Simulation summary

Q: What does RPBE//r2SCAN+rVV10 give for the reaction Si-H* + AlH3(NMe3) → Si-AlH2(NMe3)* + H2 (ligand exchange on a hydrogen-ended surface) on Si(100)-2×1 fully terminated by H–Si–Si–H dimers (calculated in a cell of 1.18 square nanometers) (remark: not checked against measurements; includes a rearrangement after desorption)?
A: The overall energy barrier including desorption (largest rise from any state to a subsequent one) is 1.37 eV.

Q: What does HSE06-D3(BJ)//r2SCAN+rVV10 give for the reaction O-H* + SnCl4 → O-SnCl3* + HCl (first ligand exchange) on hydroxylated β-Ga2O3(010), with 5.8 terminal OH and 5.8 bridging OH per nm² (1.37 nm² cell) (remark: r2SCAN+rVV10 missed its lab check on barriers; the path ends above the lowest product, and the step's own rise may be far lower)?
A: The overall energy barrier including desorption (largest rise from any state to a later one) is 1.42 eV.

Q: What does rev-vdW-DF2 give for sulfur in-diffusion at Mo(111) (1.9 sulfur atoms per square nanometre, from its most stable site on the surface to its most stable site 2.15 to 4.3 Å down) (remark: not checked against measurements; the saddle leads to a state with a displaced host atom)?
A: The overall ΔE‡ (no ZPE correction) is 6.61 eV, the ΔE_ZPE (transition state minus initial state) is 0.01 eV and the pre-exp. factor (300 °C) is 1.9e+12 s⁻¹.

Q: What does r2SCAN+rVV10 on rescaled rev-vdW-DF2 geometries give for inward diffusion of O at the Mo/Si-terminated tetragonal MoSi₂(110) surface (O coverage 9.3 nm⁻² (5 per cell), least strongly bound atom, lowest-energy adsorption site → lowest-energy subsurface site (depth ≤ 2.15 Å), others stay on the surface) (remark: not checked against measurements; a whole plane shifted sideways, so it may depend on the slab's size; the highest saddle may be that of a move along the surface; the saddle leads to a state with a displaced host atom; the saddle leads to a state with another adatom moved)?
A: The overall ΔE‡ (no ZPE correction) is 1.13 eV.

Task: estimate the RPBE//r2SCAN+rVV10 result for the etch step (*Ge)Si(OH)3 + H(g) → *Ge• + SiH(OH)3(g) (H• breaking the last Si-Ge back bond, from the Si side) on Ge(111) with every top Ge atom bearing a single H (simulation cell with a 1.25 nm² cross-section parallel to the surface) (remark: r2SCAN+rVV10 missed its lab check on barriers; no saddle was found; semilocal DFT tends to lower or remove radicals' barriers).
Answer: overall barrier including desorption (largest rise from any state to a later one) 0.00 eV

Task: estimate the RPBE on rescaled rev-vdW-DF2 geometries result for hydrogen in-diffusion at Ru(10-11) (1.5 H atoms per nm², from the lowest-energy adsorption site to the lowest-energy subsurface site at depth ≤ 2.15 Å) (remark: the same calculation in rev-vdW-DF2 missed its lab check).
Answer: overall ΔE‡ (no ZPE correction) 1.50 eV

Task: estimate the r2SCAN+rVV10 result for the ligand transfer F* + SiI4 → I* + SiFI3, which hands I to a top Hf atom (originally bonded to 6 F) on HfF4(100) (1.52 nm² cell) (remark: this method missed its lab check on barriers; the product has a lower form).
Answer: overall barrier including desorption (largest rise from any state to a later one) 0.90 eV

Q: What does r2SCAN+rVV10 give for the ligand transfer F* + SiF2Cl2 → Cl* + SiF3Cl, which hands Cl to a top Hf atom (originally bonded to 5 F and 3 O) on surface-fluorinated monoclinic HfO₂(-111) (F coverage: 18.3 atoms/nm²) (simulation cell with a 1.31 nm² cross-section parallel to the surface) (remark: this method missed its lab check on barriers; other bonds change too; the barrier may be largely the molecule's release from another site; the product has a lower form; the starting site has a lower form; the surface is metastable, as it has a lower form)?
A: The overall barrier including desorption (largest rise from any state to a later one) is 1.28 eV.

Q: What does HSE06-D3(BJ)//r2SCAN+rVV10 with a CCSD(T) cluster correction give for the etch step (*O)3Si(OH) + HF(g) + H2O(g) → (*O)2SiF(OH) + *OH + H2O(g) (HF breaking the Si-O back bond, with H2O as the proton's relay) on amorphous SiO2 with 2.1 OSiMe3 and 2.1 OH per nm² (at the Si that starts bonded to O at 1.60, O at 1.61, O at 1.62 and O at 1.65 Å, whose 1.61 Å bond breaks, 1.45 nm² cell) (remark: r2SCAN+rVV10 missed its lab check on barriers; a better way to the gas may need less; a higher saddle may lie on the way; a lower path may exist; one patch of a glass that a learned potential made; one site of one small amorphous model)?
A: The overall energy barrier (largest increase from any state to a subsequent one, including desorption) is 1.86 eV.

Q: What does HSE06-D3(BJ)//r2SCAN+rVV10 give for the etch step *Al + *OH + HF(g) + H2O(g) → *Al-F + H2O(g) + H2O(g) (HF turning OH into H2O, with H2O as the proton's relay) on hydroxylated Al₂O₃(0001) facet (alpha phase, bridge-site OH at 15.3 per nm²) (simulation cell with a 1.37 nm² cross-section parallel to the surface) (remark: not checked against measurements; a better way to the gas may need less; a lower path may exist; a surface atom is also pulled from its site)?
A: The overall barrier including desorption (largest rise from any state to a later one) is 3.26 eV.

Q: What does ωB97M-V//r2SCAN+rVV10 give for the reaction O-H* + In(acac)3 → O-In(acac)2* + Hacac (first ligand exchange) on hexagonal wurtzite ZnO(0001) surface hydroxylated with 5.6 bridge-bonded OH per nm² (cell cross-section 1.08 nm² parallel to the surface) (remark: r2SCAN+rVV10 missed its lab check on barriers; a higher saddle may lie on the way; the polar slab has an unscreened field)?
A: The overall energy barrier including desorption (largest rise from any state to a later one) is 2.22 eV.

Q: What does RPBE on rescaled rev-vdW-DF2 geometries give for outward diffusion of B at the Si-terminated PtSi(011) surface (axes b < a < c, 1.3 B atoms/nm², from its most stable site 2.37 to 4.73 Å deep to that up to 2.37 Å deep) (remark: not checked against measurements; a host atom moved far off its site)?
A: The overall ΔE‡ (no ZPE correction) is 0.96 eV.

Task: estimate the r2SCAN+rVV10 on rescaled rev-vdW-DF2 geometries result for outward diffusion of H at the ferromagnetic Co(0001) surface (most weakly bound atom of a 14.7 atoms/nm² H adlayer (7 per cell), the rest remaining adsorbed, from its most stable site at a depth of 2.15–4.3 Å to its most stable subsurface site within 2.15 Å of the surface) (remark: not checked against measurements).
Answer: overall ΔE‡ (no ZPE correction) 0.73 eV

Task: estimate the r2SCAN+rVV10 on rescaled rev-vdW-DF2 geometries result for outward diffusion of Cl at the Al-terminated θ-CuAl2(001) surface (1.4 Cl atoms/nm², from its most stable site 2.15 to 5 Å deep to that up to 2.15 Å deep) (remark: not checked against measurements; metastable, as a structure with a displaced host atom lies lower).
Answer: overall ΔE‡ (no ZPE correction) 0.67 eV

Q: What does HSE06-D3(BJ)//r2SCAN+rVV10 with a ωB97M-V cluster correction give for the etch step (*C)2(*CH)CH + OH(g) → (*C)2(*CH)C• + H2O(g) (OH• taking H) on diamond(100)-(2×1), with one H on each dimer atom (1.01 nm² cell) (remark: r2SCAN+rVV10 missed its lab check on barriers; no saddle was found; semilocal DFT tends to lower or remove radicals' barriers; the barrier from the intact adsorbed state is unknown)?
A: The overall barrier including desorption (largest rise from any state to a later one) is 0.29 eV.

Q: What does BEEF-vdW on rescaled rev-vdW-DF2 geometries give for O diffusion into the Si/Ti-terminated TiSi(210) surface (axes b < c < a, 1.0 O atoms/nm², from its most stable site up to 2.15 Å deep to that 2.15 to 4.3 Å deep) (remark: not checked against measurements; a host atom moved far off its site)?
A: The overall ΔE‡ (no ZPE correction) is 1.18 eV.

Task: estimate the HSE06-D3(BJ)//r2SCAN+rVV10 result for the reaction GeCl3* + H* → GeCl2* + HCl(g) (elimination from an adsorbed fragment; the group's Cl leaves with the other site's H) at neighbouring atoms of two dimers in one row (Ge-GeCl3 and Ge-H) on otherwise hydrogen-terminated Si(001)-2×1 surface (calculated in a cell of 2.36 square nanometers) (remark: not checked against measurements; the path ends above the lowest product, and the step's own rise may be far lower; the path's product lies well above the lowest).
Answer: overall energy barrier including desorption (largest rise from any state to a subsequent one) 2.41 eV

Q: What does RPBE on rescaled rev-vdW-DF2 geometries give for out-diffusion of B toward the Si/Ti-terminated C54 TiSi₂(131) surface (axes a < b < c, 1.4 B atoms/nm², from its most stable site 2.15 to 4.3 Å deep to that up to 2.15 Å deep) (remark: not checked against measurements; the saddle leads to a state with a displaced host atom)?
A: The overall ΔE‡ (no ZPE correction) is 0.57 eV.

Q: What does rev-vdW-DF2 give for H diffusion away from the bulk at the Sc-terminated ScSi(010) surface (axes c < a < b, the most weakly bound atom of an adsorbed layer of 10.3 H atoms/nm² (6 per cell), with the others left on the surface, from its most stable site up to 2.15 Å deep to that on the surface) (remark: not checked against measurements)?
A: The overall ΔE‡ (no ZPE correction) is 0.44 eV, the ΔE_ZPE (transition state minus initial state) is -0.01 eV and the pre-exp. factor (300 °C) is 9e+12 s⁻¹.

Task: estimate the RPBE//r2SCAN+rVV10 result for the reaction O-H* + Ti(NMe2)4 → O-Ti(NMe2)3* + HNMe2 (first ligand exchange) on 4H-SiC(0001) with every top Si atom capped by one OH (cell cross-section 0.98 nm² parallel to the surface) (remark: r2SCAN+rVV10 missed its lab check on barriers; includes a rearrangement after desorption; on the hexagonally stacked one of this polytype's two terraces).
Answer: overall energy barrier including desorption (largest rise from any state to a later one) 1.83 eV

Q: What does BEEF-vdW on rescaled rev-vdW-DF2 geometries give for P diffusion away from the bulk at the Si-terminated IrSi(011) surface (b < a < c convention, P at 1.3 atoms/nm², hopping from its ground-state site 2.15 to 4.3 Å deep to that within 2.15 Å) (remark: not checked against measurements; a whole plane shifted sideways, so it may depend on the slab's size; the saddle leads to a state with a displaced host atom)?
A: The overall ΔE‡ (no ZPE correction) is 0.85 eV.

Task: estimate the rev-vdW-DF2//r2SCAN+rVV10 result for the etch step *AsH2 + *AsH → *As + AsH3(g) (AsH3 forming from AsH2 and a neighbouring AsH; once the site has reacted with 3 HBr) on bare GaAs(110) (1.35 nm² cell) (remark: not checked against measurements; a better way to the gas may need less; the initial surface may have a lower form).
Answer: overall energy barrier (largest increase from any state to a subsequent one, including desorption) 1.18 eV

Q: What does BEEF-vdW on rescaled rev-vdW-DF2 geometries give for O diffusion into the Al/Ru-terminated RuAl(110) surface (weakest-bound of 4 O adatoms per supercell (5.3 atoms/nm²), from its preferred subsurface site in the top 2.15 Å to its preferred site 2.15 to 4.3 Å below the surface, others still adsorbed) (remark: not checked against measurements)?
A: The overall ΔE‡ (no ZPE correction) is 1.76 eV.

Task: estimate the HSE06-D3(BJ)//r2SCAN+rVV10 result for the etch step *Al + *NH + HCl(g) + H2O(g) → *Al-Cl + *NH-H + H2O(g) (HCl splitting its H-Cl bond over Al and NH, with H2O as the proton's relay) on AlN(10-10) passivated with a single OH on every outermost Al and a single H on every outermost N (computational cell spanning 0.93 nm² in the surface plane) (remark: not checked against measurements; a better way to the gas may need less; a higher saddle may lie on the way; a lower path may exist; the saddle covers only a later part of the step; the surface is metastable, as it has a lower form).
Answer: overall energy barrier (largest increase from any state to a subsequent one, including desorption) 2.55 eV

Task: estimate the rev-vdW-DF2 result for outward diffusion of H at the ferromagnetic Ni(100) surface (1.8 H atoms/nm², from its most stable site up to 2.15 Å deep to that on the surface) (remark: this method missed its lab check).
Answer: overall ΔE‡ (no ZPE correction) 0.32 eV, ΔE_ZPE (transition state minus initial state) 0.03 eV and pre-exp. factor (300 °C) 8e+12 s⁻¹

Task: estimate the BEEF-vdW on rescaled rev-vdW-DF2 geometries result for N diffusion into the Al/Ni-terminated NiAl(110) surface (N coverage 10.0 nm⁻² (7 per cell), least strongly bound atom, lowest-energy adsorption site → lowest-energy subsurface site (depth ≤ 2.15 Å), others stay on the surface) (remark: not checked against measurements; the layer reconstructs the surface, and other reconstructions may be lower; metastable, as a structure with a displaced host atom lies over 1 eV lower).
Answer: overall ΔE‡ (no ZPE correction) 1.79 eV

Q: What does r2SCAN+rVV10 on rescaled rev-vdW-DF2 geometries give for carbon in-diffusion at Ti(0001) (1.9 C nm⁻², initial state: lowest-energy site ≤ 2.15 Å deep, final state: lowest-energy site 2.15–4.3 Å deep) (remark: the same calculation in rev-vdW-DF2 missed its lab check; magnetic, but relaxed without spin; a whole plane shifted sideways, so it may depend on the slab's size)?
A: The overall ΔE‡ (no ZPE correction) is 1.45 eV.

Q: What does r2SCAN+rVV10 on rescaled rev-vdW-DF2 geometries give for outward diffusion of F at the N-terminated ε-TaN(10-11) surface (1.2 F atoms/nm², from its most stable site 2.15 to 4.3 Å deep to that up to 2.15 Å deep) (remark: not checked against measurements; the saddle leads to a state with a displaced host atom)?
A: The overall ΔE‡ (no ZPE correction) is 2.79 eV.

Q: What does BEEF-vdW on rescaled rev-vdW-DF2 geometries give for oxygen outdiffusion at the iridium (111) surface (most weakly bound atom of a 15.5 atoms/nm² O adlayer (9 per cell), the rest remaining adsorbed, from its most stable site at a depth of 2.15–4.3 Å to its most stable subsurface site within 2.15 Å of the surface) (remark: not checked against measurements; a lower route may have been missed; the saddle leads to a state with a displaced host atom)?
A: The overall ΔE‡ (no ZPE correction) is 2.15 eV.

Task: estimate the rev-vdW-DF2 result for chlorine outdiffusion at the rhodium (110) surface (1.6 Cl per nm², outward diffusion, most stable site at 2.15–4.3 Å depth to most stable site on the surface) (remark: not checked against measurements; metastable, as a structure with a displaced host atom lies over 1 eV lower; a lower route may have been missed).
Answer: overall ΔE‡ (no ZPE correction) 0.25 eV, ΔE_ZPE (transition state minus initial state) -0.03 eV and pre-exp. factor (300 °C) 8e+12 s⁻¹

Q: What does RPBE on rescaled rev-vdW-DF2 geometries give for outward diffusion of N at the W(100) surface (1.2 N atoms/nm², from its most stable site up to 2.15 Å deep to that on the surface) (remark: the same calculation in rev-vdW-DF2 missed its lab check)?
A: The overall ΔE‡ (no ZPE correction) is 1.95 eV.

Q: What does HSE06-D3(BJ)//r2SCAN+rVV10 with a ωB97M-V cluster correction give for the etch step (*N)2(*NH)Si(CH3) + HF(g) + H2O(g) → (*N)2SiF(CH3)···*NH2 + H2O(g) (HF adding across the Si-N back bond (to *NH), with H2O as the proton's relay) on β-Si₃N₄(0001) with surface group densities of 6.0 nm⁻² for NH₂ and 6.0 nm⁻² for NH (computational cell spanning 1.50 nm² in the surface plane) (remark: r2SCAN+rVV10 missed its lab check on barriers; a better way to the gas may need less; a proton is already shared or passed in the adsorbed state)?
A: The overall energy barrier (largest increase from any state to a subsequent one, including desorption) is 1.86 eV.